First-principles data

crystal & symmetry & case & method & remark & ionization potential [eV] \\
\hline
TaMoSe$_{3}$Te & - & isolated sheet & DFT-r2SCAN & - & 5.37 \\
Ca3Ag2F8 & P2/m & (100) surface, 13.3 Å film & vdW-DF3-opt1 & - & 5.92 \\
(100) γ-TeO$_{2}$ surface & - & film 6.4 angstroms in thickness & r2SCAN+D4 & - & 6.64 \\
(001) orthorhombic Sc$_{2}$InN$_{3}$ surface & Cmcm, No. 63 & film 4.5 angstroms in thickness & DFT-PBEsol & - & 4.18 \\
MgSn7O8 & Amm2 & sheet, 1 layer & rMS-RPBEl & doubtful & 5.05 \\
In2TeSe & P-3m1 & sheet, 2 layers & HSE06+D3(BJ) & - & 5.94 \\
(001) monoclinic RbNaCdO$_{2}$ surface & C2/c, No. 15 & film 7.2 angstroms in thickness & BEEF-vdW & - & 3.89 \\
(11$\bar{2}$0) hexagonal LaScO$_{3}$ surface & P$\bar{6}$m2, No. 187 & film 11.9 angstroms in thickness & mBEEF & - & 5.34 \\
IrPS3Se & C2/m & sheet, 1 layer & TASK & - & 5.87 \\
monoclinic ZrTeS$_{4}$ & P2/m, No. 10 & isolated sheet, 1-layer-thick film & HISS+SOC & - & 6.51 \\
orthorhombic AsO$_{2}$ & Pnma, No. 62 & isolated sheet, 2L & HSEsol & - & 9.95 \\
(010) monoclinic YAgSnTe$_{3}$ surface & P2$_{1}$/m, No. 11 & film 8.5 angstroms in thickness & DFT (LDA) & - & 5.31 \\
(100) monoclinic ordered Cs$_{0.6}$Rb$_{0.4}$I surface & C2/m, No. 12 & film 15.3 angstroms in thickness & DFT (LDA) & - & 4.96 \\
In2Ga6Se7S & - & Te substituting for Se (site 1 of 7) in a sheet, 1 in 14 & DFT-PBEsol & - & 5.78 \\
Bi$_{2}$Sb$_{2}$S$_{3}$Se$_{3}$ & - & P-for-Sb substitution (6-fold site) in a sheet, on 1 of 12 sublattice sites & DFT-HSE06 & doubtful & 5.87 \\
In3Al2P2As3 & Imm2 & (100) surface, 4.1 Å film & DFT-PBEsol & - & 5.31 \\